PET-MAD (a learned potential) predicts that O hopping along Si⁰-Si²⁺-O at a Si(001)/SiO2 interface, model A (entry 30: Si-Si 2.39 Å, Si-O-Si 141°) has a reaction energy ΔE for the diffusion step of 5.34 eV and a migration energy of 5.51 eV. HSE06+SOC predicts that S_Ge on the film side of the a-Ti0.50(Si,Ge)0.50/Si0.5Ge0.5 contact (sample 20, site 2, neighbors: 2 Ti + 2 Ge + 2 Si) (remark: the film changed) has a dopant segregation energy referenced to the bulk of -2.63 eV and an electron barrier height shift of 0.0592 eV. PET-MAD (a learned potential) gives a 2-fold supercell of the Σ11(113) iridium boundary with Cl solute occupying the compressed lattice site a segregation energy normalized by the number of defects of 0.0237 eV, a GB energy of 0.466 J/m^2 and an excess volume per unit area of 0.848 Å. a tunnelling model on r2SCAN (VASP, relaxed) predicts that substitutional Se on Si site 10 (7 Ni and 2 Si neighbors) in the film of the amorphous Ni0.50Si0.50/Si contact (sample 3) has a log10(contact resistivity in ohm-cm²) of -8.88. a tunnelling model on HSE06+SOC predicts that the Si0.5Ge0.5/amorphous Ti0.33(Si,Ge)0.67 interface (sample 4) with Al in place of Si at site 1 of layer 5 (neighboring atoms: 1 Ge and 3 Si) has a log10(contact resistivity in ohm-cm²) of -9.38. r2SCAN predicts that a (11-24) grain boundary in Ru with a vacancy at the tight site has a segregation energy normalized by the number of defects of -2.14 eV, a GB energy of 2.27 J/m^2, an excess volume per unit area of 0.347 Å and a specific resistance of 0.7496 fΩ m². LDA (Quantum ESPRESSO, on a learned potential's structure) gives a Σ5(210) copper grain boundary with sulfur occupying interstitial position 1 a segregation energy normalized by the number of defects of -1.12 eV. r2SCAN (our DFT code, on a learned potential's structure, mesh ang: 32) predicts that the Σ17(410) GB of Cu containing a monovacancy at the spacious Cu site has a segregation energy normalized by the number of defects of 0.0839 eV and a GB energy of 1.77 J/m^2. HSE06+SOC gives the Sb-for-Si substitution at plane 3, site 1 (4-fold coordinated by Si) in a-Ti0.50Si0.50-on-Si contact sample 7 a dopant segregation energy referenced to the bulk of -0.00058 eV and an electron barrier height shift of -0.465 eV. PET-MAD (a learned potential) predicts that the Si-decorated Σ11(113) boundary in Ir (interstitial position 1) has a segregation energy normalized by the number of defects of -0.403 eV, a GB energy of -0.0699 J/m^2 and an excess volume per unit area of 1.03 Å. PET-MAD (a learned potential) predicts that a Σ5(310) molybdenum grain boundary with carbon occupying interstitial position 1 has a segregation energy normalized by the number of defects of -2.15 eV, a GB energy of -0.555 J/m^2 and an excess volume per unit area of 0.377 Å. BEEF-vdW (VASP) predicts that the oxygen adlayer formed by exposing W(110) to 2 langmuirs of O2 at 450 K has a differential E_ads(O) at final coverage of -3.92 eV and an average E_ads of O of -3.96 eV.